Formula & Space group & System & Theory & Result \\
\hline
CaBi2SnO6 & R3 & +0.5% uniaxial strain along [11-20] & r2SCAN & energy difference ΔE with respect to the unstrained lattice 0.052 meV per atom; longitudinal stress in uniaxial tension (+) or compression (−) 0.171 GPa \\
β′-MoO3 & P21/c & -2% biaxial strain in the (001) plane & r2SCAN & energy difference ΔE with respect to the unstrained lattice 3.409 meV per atom; ⟨σ$_∥$⟩ (tension positive) -2.325 GPa \\
AlGa$_2$P$_3$ & I-4m2 & biaxially strained by +1% in the (001) plane & r2SCAN & energy difference ΔE with respect to the unstrained lattice 1.626 meV per atom; ⟨σ$_∥$⟩ (tension positive) 1.410 GPa \\
Al$_2$CuAgO$_4$ & P-6m2 & biaxially strained by -0.5% in the (0001) plane & PET-OMAD-S (machine-learned potential) & energy difference ΔE with respect to the unstrained lattice 0.579 meV per atom; ⟨σ$_∥$⟩ (tension positive) -1.802 GPa \\
α-GeTe & - & +2% [11-20] uniaxial strain & PET-OMAD-S (machine-learned potential) & energy difference ΔE with respect to the unstrained lattice 1.831 meV per atom; longitudinal stress in uniaxial tension (+) or compression (−) 1.094 GPa \\
SnSi$_3$ & R3m & (0001)-plane biaxial strain: +1.6%, cell clamped out of plane & SevenNet-l3i5 (machine-learned potential) & energy difference ΔE with respect to the unstrained lattice 5.472 meV per atom; ⟨σ$_∥$⟩ (tension positive) 2.211 GPa \\
scheelite-type VScO$_4$ & - & biaxially strained by -0.75% in the (001) plane & r²SCAN+D3(BJ) & energy difference ΔE with respect to the unstrained lattice 1.362 meV per atom; ⟨σ$_∥$⟩ (tension positive) -2.847 GPa \\
SrAsH & P2$_1$/m & biaxially strained by -0.8% in the (010) plane & rVV10+SOC & energy difference ΔE with respect to the unstrained lattice 0.613 meV per atom; ⟨σ$_∥$⟩ (tension positive) -0.555 GPa \\